Calculated properties

At the AM05 level, SrH2CaO2BrCl [Cm] shows an atomic volume of 18.7 Å^3/atom.

At the r2SCAN level, RhPt3 [Pmmm] shows a Debye temperature from elastic constants of 283.8 K.